DFT results

formula, space group, method, heat of formation [eV per atom]
BaSrHfPbO₆, F4̄3m, DFT (PBE), -2.46
AlInSe₂Te, R3m, PBE+D3(BJ), -0.48